Simulation summary

orthorhombic AlBGa3Sb5 in Imm2, #44 was studied in GGA-PBEsol, where its bulk modulus equals 59 GPa.

Within MACE-MPA-0 (machine-learned potential), α-SSn (+1.5% equibiaxial strain in (001)) is found to have a lowest optical phonon at the zone centre (negative if imaginary) of 25.03 cm⁻¹.